Simulation summary

Crystal & Space group & Case & Method & Remark & Surface energy per unit area [J/m^2] \\
\hline
ordered W$_{0.5}$Mo$_{0.5}$PN & #26 & (011) surface plane & DFT (r2SCAN) & may be polar & 2.22 \\